compound, case, method, remark, result
one P solute atom at a top-plane substitutional site of the Mo(321) stepped surface, -, BEEF-vdW on rescaled rev-vdW-DF2 geometries, the same calculation in rev-vdW-DF2 missed its lab check on pure metals, "E_form(P_Mo) with respect to PH₃(g) − 3/2 H₂(g) and solid Mo -2.66 eV; E_seg (vs. equivalent site 4.0 Å deep, negative when this site is preferred) -2.72 eV"
amorphous GaZnO_x (Ga/Zn = 5/1), "Ga atom (bonded to 5 O at 1.83 to 2.15 Å), pristine structure from quench run 1", r2SCAN, such values missed their lab check; a learned potential made the glass, ⁷¹Ga quadrupole coupling C_Q (eQV_zz/h) -19.2 MHz; EFG asymmetry parameter η 0.29
post-reaction complex of the ligand exchange Rh(CH₂CHCH₂)₃ + SiH₂Cl₂ → Rh(CH₂CHCH₂)₂Cl + SiH₂ClCH₂CHCH₂ in the gas phase, multiplicity: singlet, ωB97X-D3(BJ), -, r_Si–C (bond formed during the reaction) 1.87 Å; Si-C MBO (bond formed on reaction) 1.05
gaseous bis(acetylacetonato)tin (Sn(acac)2), "C atom (bonded to O and 2 C; one of 4 alike), isolated, in vacuum", r2SCAN ΔSCF on r2SCAN+rVV10 geometries, -, C 1s core-electron binding energy (CEBE) relative to vacuum after calibration to a single measured line 292.30 eV; XPS chemical shift of C 1s vs. C bonded to 4 H in CH₄(g) 1.46 eV; initial-state term of ΔE_B(C 1s) relative to C attached to 4 H in CH₄ gas 2.92 eV; final-state contribution to the C 1s core-level shift relative to C bonded to 4 H in gas-phase CH₄ -1.46 eV
wet-etch reaction in which aqueous NH₂O⁻ breaks the Si-Si bond of silicon modeled as a Si(OH)₃-SiH₃ cluster, "associative attack at 1 molar etchant, with 3 more water molecules included explicitly", ωB97M-V/C-PCM//B3LYP-D4, this method missed its lab check, Gibbs energy ΔG of the post-reactive complex relative to the reactants at infinite separation (25 °C) -123.8 kJ/mol
amorphous SiO₂ surface bearing 4.1 OH groups per nm², "reaction O-H* + RuO4 → O-RuO3(OH)*, slab cell with a surface area of 1.45 nm²", ωB97M-V//r2SCAN+rVV10, not checked against measurements; its electronic state is in doubt; one patch of a glass that a learned potential made; the slab has a lower form, energy of the adsorbed products relative to the separated reactants 0.67 eV
gaseous SiCl2(CO)⁻, "doublet, anion of: carbonyldichlorosilicon", ωB97X-D3(BJ), -, energy of zero-point vibrations 0.252 eV; lowest harmonic vibrational frequency 26 cm-1; largest harmonic wavenumber 1863 cm-1
the product complex of the gas-phase protolysis Co(CH2CHCH2)(CO)3 + HCOOH → Co(HCOO)(CO)3 + CH3CHCH2, singlet, r2SCAN-D4//ωB97X-D3(BJ), not checked against measurements, H − H(separated reactants) at 298 K -25.7 kJ/mol